Calculated properties

TASK on r²SCAN+rVV10 geometries gives Fe-doped 2H-WSe2 (P63/mmc) with 4.17% of W sites substituted (6.7×10²⁰ cm⁻³) (bulk layered crystal, neutral periodic doping, lattice not relaxed after doping (undoped r2SCAN+rVV10), site symmetry -6m2, without SOC) (remark: not checked against measurements; another form is close in energy, and other methods may prefer it; the valence band edge is ill-defined) a mean energy of the lowest minority-spin Fe d level in the conduction band (above the valence band edge) of 1.62 eV, a bottom of the lowest minority-spin Fe d level in the conduction band (above the valence band edge) of 1.39 eV, a top of the lowest minority-spin Fe d level in the conduction band (above the valence band edge) of 1.77 eV, a filling of the lowest minority-spin Fe d level in the conduction band of 0.0 % and a share on Fe of the lowest minority-spin Fe d level in the conduction band of 53 %.